First-principles data

We ran r2SCAN meta-GGA on the Sn_Mg defect (next to 3 Ag, 4 Au, 6 Mg and 1 Rh) in Mg4RhAu2Ag (R-3m) (site fraction 1/16) and found that its electronic density of states near the Fermi level (within about 0.4 eV) is 0.287 states/eV per atom.

We ran DFT (PBEsol) on Sc4PtCu2Al(11-20) (R-3m) (t_film = 4.6 Å) and found that its electronic density of states near the Fermi level (within about 0.2 eV) is 1.086 states/eV per atom.

When P substituting for As (site 3 of 5) in In4Al4As5Sb3 (Cm) (1 in 10) is calculated with DFT (PBEsol) (remark: doubtful: it relaxed to a cell whose proportions differ from the given one's by over 8%), the energy of substitution is -0.06 eV.

We ran DFT (PBEsol) on a neutral Cu vacancy in TiCu2Al (P63/mmc) (32-atom cell, from the pure elements) and found that its defect formation energy is 1.51 eV.

We ran OFR2 on Hf2AsP (R-3m) and found that its electronic density of states near the Fermi level (within about 0.2 eV) is 0.397 states/eV per atom and its average Fermi velocity is 5.710 10⁵ m/s.

We ran r2SCAN meta-GGA on Ca2ZnO3(100) (Immm) (t_film = 9.7 Å) and found that its E_surf is 1.52 J/m2.

We ran TM on Zr5GeN8 (I-4) and found that its cell volume per atom is 11.0 Å^3/atom.

When the (010) surface of HfNiP (Pnma) (7.3 Å film) is calculated with TM, the calculated band gap Eg is 0.00 eV.

We ran DFT (PBEsol) on TiAu2Zn2(110) (Cmcm) (t_film = 8.2 Å) and found that its E_surf is 1.52 J/m2.

We ran MACE-MPA-0 (machine-learned potential) on YNiZn4 (P-6m2) and found that its enthalpy of formation is -0.36 eV/atom.

We ran r2SCAN+rVV10 on the (10-10) surface of TiNi2 (P63/mmc) (12.2 Å film) and found that its calculated band gap Eg is 0.00 eV.

When the neutral V_N defect (site 1 of 2) in Hf7TiC6N2 (Cm) (periodic cell with 32 atoms) is calculated with HSE06 hybrid DFT, the electronic density of states near the Fermi level (within about 0.4 eV) is 0.146 states/eV per atom.